First-principles data

At the PBE+D3(BJ) level, SrFI (P4/nmm) shows a mean electron effective mass of 0.42 electron masses.